Within r2SCAN+rVV10, Na2O2Pt (Immm) is found to have an E_form of -1.26 eV per atom.